Computed values

K2Gd2Sb2Se9 [C2/m] by DFT-HSE06 => computed least direct gap 1.62 eV